When the reaction dmap* → CH3N(CH3)CH2C(CH3)O* + H* on Al/Ni-terminated NiAl(110) precovered with 2.4 dmap per nm² (1.64 nm² cell, dmap: 1-dimethylamino-2-propoxide) is calculated with harmonic transition-state theory on r²SCAN+rVV10//rev-vdW-DF2 (remark: the same calculation in rev-vdW-DF2 missed its lab check on clean surfaces' barriers; the layer rearranges into a higher form than its reference, and a lower one may exist; the layer has a lower arrangement that the search missed), the log10 of the rate constant of the forward reaction in s⁻¹ at 200 °C is 1.4, the log10 of the rate constant of the forward reaction in s⁻¹ at 300 °C is 3.2 and the log10 of the rate constant of the forward reaction in s⁻¹ at 400 °C is 4.5. We ran r2SCAN meta-GGA on the H_i–H_i center in zinc-blende cadmium(II) telluride (charge 0, D2d symmetry, atom: the other of the defect's two H, with 1 H as neighbours) (remark: nearly free or unstable along this axis, and far from harmonic) and found that its on-site IFC (softest axis, other atoms fixed) is 0.25 eV/Å². We ran r²SCAN+rVV10 on tetragonal P42/nmc Hf0.5Zr0.5O2 co-doped with Al on 3.12% of cation sites and H on 1.56% of anion sites (no applied stress, one SQS realization with cell contents Zr16Hf15AlO63H) and found that its average volume per cation is 33.10 Å³. When cleavage on the (111) plane of Ga2O3 (C2/m) (β-gallia-type structure, axes b < c < a, β = 104°, cut between atomic planes 1.16 Å apart, with O outermost on both sides) is calculated with r²SCAN+rVV10 on r²SCAN geometries (remark: not checked against measurements), the unrelaxed work of separation (both surfaces combined) is 4.51 J/m^2 and the maximum traction under rigid separation (estimated at the r2SCAN peak-traction opening) is 35.0 GPa. When the reaction NiCl2(g) + 3 SiH2I2(g) → NiSi(s) + 1/2 SiCl4(g) + 3/2 SiI4(g) + 3 H2(g) is calculated with r²SCAN+rVV10//rev-vdW-DF2 (remark: this method missed its lab check, putting depositions too far uphill), the reaction energy from total electronic energies is -3.81 eV, the Gibbs free energy change at 200 °C for gaseous reactants and products each at 1 bar is -3.80 eV, the Gibbs free energy change at 300 °C for gaseous reactants and products each at 1 bar is -3.78 eV and the Gibbs free energy change at 400 °C for gaseous reactants and products each at 1 bar is -3.77 eV. We ran HSE06 on r²SCAN geometries on an O atom (bonded to 3 In and 1 Zn; 3.60 Å from the defect) at an O vacancy holding one H (charge +1; as H on metal; the missing O was bonded to 3 In; nearest metals In at 1.7 Å, In at 2.0 Å, In at 3.3 Å, Zn at 3.5 Å and In at 3.6 Å) in amorphous In-Zn mixed oxide with a molar In-to-Zn ratio of 2:1 (remark: such values missed their lab check; a learned potential made the glass; includes a lasting rearrangement of the glass) and found that its ¹⁷O quadrupolar coupling constant C_Q is -2.62 MHz. We ran RPBE on rescaled rev-vdW-DF2 geometries on Rh in place of one Zr atom 4.3 Å below the Si-terminated ZrSi2(021) surface (axes c < a < b) (remark: the same calculation in rev-vdW-DF2 missed its lab check on pure metals) and found that its substitution energy of Rh for Zr relative to bulk Rh and bulk Zr is 2.43 eV and its energy of segregation from the corresponding site 4.6 Å deep to this site (negative if favorable) is 0.17 eV. We ran HSE06 hybrid DFT on the Y_Zr–Al_Zr center in ordered Hf0.5Zr0.5O2 (Pc) (polar orthorhombic phase, Hf and Zr in alternate (001) planes, charge -1, spin 1/2, about C1 symmetry, nucleus: Zr with 7 O at 2.06 to 2.25 Å, 3.6 Å from the atom with the most spin) (remark: this charge is never the stable one; the isotropic part lacks core polarization) and found that its anisotropic component (A∥ − A_iso)/2 of the ⁹¹Zr hyperfine tensor is -0.28 MHz. When the reaction La-O + NH3 → La-NH2 + H-O of one molecule with one La-O bond in glassy La2Hf2O7 (one representative site: d(La–O) = 2.55 Å, attacked La neighbors 8 O, leaving O neighbors 1 Hf + 3 La, ∠La–O–X = 101°, 111°, 115° from this bond) is calculated with transition-state theory on r²SCAN+rVV10 (remark: not checked against measurements; a learned potential made the glass; other bonds change too; the search is unsure in glasses with a metal; the attacked bond doesn't fully break; a higher saddle may lie on the way; no tunnelling or back reaction), the log10 of the first-order rate constant in s⁻¹ at 400 °C for a molecule adjacent to the bond is 12.7 and the log10 of the first-order rate constant in s⁻¹ at 900 °C for a molecule adjacent to the bond is 12.9. When a C atom (bonded to O and Mo, and to N of the surface) of intact adsorbed Mo(CO)6 on clean (10-10)-oriented GaN surface (1.01 nm⁻² coverage) is calculated with r²SCAN ΔSCF on r²SCAN+rVV10 geometries (remark: not checked against measurements), the initial-state part of the C 1s shift (relative to C bonded to O and Mo in gaseous hexacarbonylmolybdenum) is 0.34 eV. When the displacement of 2 H2O from aqueous [Ti(H2O)6]³⁺ by one C2O4²⁻ ion to form [Ti(C2O4)(H2O)4]⁺ (ligand, in any protonation state: oxalate) is calculated with ωB97M-V/C-PCM//B3LYP-D4 with no outer waters (remark: the same calculation in ωB97M-V/SMD missed its lab check), the log10 of the complex formation constant at 25 °C is 35.4. When a W vacancy (in the electrode's outer plane; nearest its centre are O at 2.1 Å, O at 2.5 Å and W at 2.7 Å) in a stack of W(110)/a-SiO2/W(110) stack with 1.8 extra O atoms per nm² is calculated with PBEsol on r²SCAN geometries (remark: atoms' shifts narrowly missed their lab check; one small model of the interface; the stack has a lower, rebuilt form), the defect-induced O 1s core-level binding-energy shift without final-state effects, for an individual atom 2.1 Å from the defect centre is -0.59 eV, the defect-induced O 1s core-level binding-energy shift without final-state effects, for an individual atom 2.5 Å from the defect centre is -0.56 eV, the defect-induced W 4f XPS binding energy shift in the initial-state approximation for an atom located 2.7 Å from the center of the defect, ranked 3rd of the 3 types there in descending order of value is -0.09 eV, the initial-state W 4f binding-energy shift caused by the defect, mean over 2 atoms 2.7 Å from the defect's centre, the 2nd highest in value of 3 sorts there is -0.01 eV, the initial-state W 4f binding-energy shift caused by the defect (mean over 2 atoms 2.7 Å from the defect's centre, the highest in value of 3 sorts there) is 0.05 eV and the defect-induced W 4f core-level binding-energy shift without final-state effects, for an individual atom 2.8 Å from the defect centre is 0.22 eV. We ran r²SCAN+rVV10 on the band of the Si-O stretch of OH bonded to Si (mixed with the motion of the slab's own bonds; bend of OH bonded to Si; the higher in wavenumber of 2 such; 6 modes per cell) at the reacting site after the step Hf-O-H* + HfCl4 → Hf-O-HfCl3* + HCl (earlier: HfCl4 binds at O-H and loses Cl as HCl, then H2O replaces the grafted group's Cl with OH, releasing HCl (three times)) on α-cristobalite SiO2(101) with 4.9 single silanols per nm² (1.6 nm² cell) (remark: such values missed their lab check in r2SCAN+rVV10; the product may have lower forms) and found that its intensity-weighted ⟨ν̃_harm⟩ is 970 cm-1 and its harmonic wavenumber ν̃ of the deuterated analogue (D instead of H) is 945 cm-1. When the reaction SnH3* + H* → SnH2* + H2(g) (elimination from an adsorbed fragment; the group's H leaves with the other site's H) at neighbouring atoms of two dimers in one row (Ge-SnH3 and Ge-H) on otherwise H-saturated Ge(001)(2×1) (cell cross-section 2.56 nm² parallel to the surface) is calculated with HSE06-D3(BJ)//r²SCAN+rVV10 (remark: not checked against measurements), the energy change of reaction, final state = separated products is 0.54 eV, the reaction energy, final state = products on the surface before desorption is 0.45 eV and the E_des (product) is 0.09 eV. When an H atom (of a hydroxyl; nearest O at 1.011 and 1.69 Å; its O has Zn at 2.03 Å (which has 4 O), Zn at 2.13 Å (5 O), In at 2.19 Å (5 O)) at interstitial H (charge -1; as a hydroxyl; nearest metals Zn at 2.5 Å, Zn at 2.6 Å, Zn at 2.6 Å, Zn at 2.7 Å and In at 2.7 Å) in amorphous In-Zn mixed oxide with a molar In-to-Zn ratio of 1:5 is calculated with LAK on r²SCAN geometries (remark: such values missed their lab check, which had only other elements; a learned potential made the glass; it may ionize in a larger cell; metals trap two of the electrons, and in HSE06 such forms are almost never as stable as charge +1; includes a lasting rearrangement of the glass), the ²H NMR quadrupolar coupling parameter C_Q is 0.169 MHz and the asymmetry η_Q of the quadrupole coupling tensor is 0.03. When a shorted capacitor of wurtzite Al0.86B0.14N (0001) between Ta-ended TaN(111) electrodes (8 cation planes thick, ordered alloy with zigzag chains of the rarer cation, rock-salt TaN strained to fit the film, single domain, at the interface that the polarization points away from) is calculated with r²SCAN+rVV10 (remark: not checked against measurements; an interface reacted), the areal density of contacts between nitrogen in the film and tantalum in the electrode is 21.5 per nm², the length of the shortest contact between nitrogen in the film and tantalum in the electrode is 2.11 Å, the average N(film)–Ta(electrode) bond length is 2.37 Å, the areal density of contacts between aluminum in the film and tantalum in the electrode is 25.1 per nm², the length of the shortest contact between aluminum in the film and tantalum in the electrode is 2.69 Å and the average Al(film)–Ta(electrode) bond length is 3.02 Å. When the bond-cleaving attack of water, assisted by NH3, on the Si–N bond of the SiON cluster model Si(OSiH3)3-NHSiH3 in the aqueous phase (3 added explicit waters, c(etchant) = 1 mol/L, along the associative path) is calculated with r²SCAN-D4/SMD//B3LYP-D4 (remark: this method missed its lab check; in ωB97M-V/SMD it lies below a neighboring minimum, so is no barrier from that side), the TS2 free energy referenced to the free reactants (H-transfer step, T = 25 °C) is 41.1 kJ mol⁻¹. We ran r²SCAN+rVV10//rev-vdW-DF2 on SiF3I* → SiF2I* + F* on the Si-terminated Mo5Si3(110) surface (remark: not checked against measurements) and found that its ΔE_rxn (species adsorbed separately) is -0.55 eV. When the reaction of Si(OH)3-OH with H3PO4 in water that breaks the Si-O bond (4 added explicit waters, c(etchant) = 1 mol/L, along the associative path) is calculated with ωB97M-V/SMD//B3LYP-D4 (remark: this method missed its lab check), the free energy of the pre-reaction complex with respect to the isolated reactants at 25 °C is 10.1 kJ mol⁻¹, the Gibbs free energy of the first transition state (Si-O bond formation) relative to the separated reactants at 25 °C is 65.5 kJ mol⁻¹, the ΔG for forming the first intermediate, an adduct, from the separate reactants at 25 °C is 55.5 kJ mol⁻¹, the TS2 free energy referenced to the free reactants (H-transfer step, T = 25 °C) is 67.5 kJ mol⁻¹, the ΔG(IM2) relative to isolated reactants (adduct, T = 25 °C) is 57.2 kJ mol⁻¹ and the Gibbs free energy of the third intermediate (adduct) relative to the separated reactants at 25 °C is 45.8 kJ mol⁻¹. We ran r²SCAN on HSE06 geometries on the F_i–Nb_Zr center in monoclinic zirconium oxide (charge +1, spin 1/2, about C1 symmetry, nucleus: Nb with 7 O at 1.91 to 2.33 Å, part of the defect, 3.91 Å from the atom with the most spin) (remark: transition-metal guests' couplings missed their lab check; a lower, rearranged state exists; in a test radical the isotropic part was over 25% off the all-electron value) and found that its isotropic HFCC of niobium-93 is 1.18 MHz and its dipolar ⁹³Nb hyperfine coupling T (A∥ = A_iso + 2T) is 0.33 MHz. We ran transition-state theory on r²SCAN+rVV10 on the reaction Sb(CH3)3(g) → Sb(CH3)2* + CH3* (dissociative adsorption) at the two atoms of one dimer (bare As and bare As) on clean GaAs(001)-β2(2×4) (top-layer dimer, 2.55 nm² cell) (remark: this method missed its lab check on barriers; a higher saddle may lie on the way) and found that its log10 r (r in s⁻¹ per free site), from the gas phase at 1 Torr and 400 °C is -13.5, its log10 r (r in s⁻¹ per free site), from the gas phase at 1 Torr and 550 °C is -10.8 and its log10 r (r in s⁻¹ per free site), from the gas phase at 1 Torr and 700 °C is -8.8. We ran r²SCAN+rVV10//rev-vdW-DF2 on the reaction SiHCl3* → SiHCl2* + Cl* on Si-terminated tetragonal MoSi2(112) precovered with 8.1 Cl per nm² (1.24 nm² cell) (remark: the same calculation in rev-vdW-DF2 missed its lab check on clean surfaces' barriers; the surface itself rearranges; the layer has a lower arrangement that the search missed; the layer rearranges into a higher form than its reference, and a lower one may exist; may include a further rebuilding of the surface) and found that its reaction barrier measured from the adsorbed reactant is 3.00 eV. When gas-phase ligand exchange between Sn(CH3)4 and SiCl(CH3)3 to form Sn(CH3)3Cl and Si(CH3)4 is calculated with transition-state theory with Eckart tunneling on ωB97M-V//ωB97X-D3(BJ) (remark: not checked against measurements), the log10 per-collision reaction probability (HPL, 100 °C) is -33.2, the log10 per-collision reaction probability (HPL, 200 °C) is -27.4, the log10 per-collision reaction probability (HPL, 300 °C) is -23.6 and the log10 per-collision reaction probability (HPL, 400 °C) is -20.9. When Ga on Si's site next to Se on Si's site in diamond cubic Si (Fd-3m) (charge 0, spin 1/2, about C3v symmetry, nucleus: Si with 4 Si at 2.36 Å, 5.84 Å from the atom with the most spin, mean of 3 alike) is calculated with DD-PBE0 on HSE06 geometries (remark: probably depends on the cell's size; the isotropic part lacks core polarization), the Si-29 contact hyperfine constant is -17.2 MHz and the axial spin-dipolar term b of the ²⁹Si A-tensor (A∥ = a_iso + 2b) is -0.27 MHz.